{"formula": "Cs3AgAuI5", "sg": "No. 9", "xc": "r2SCAN+rVV10", "theoretical minimum direct energy gap [eV]": 2.52}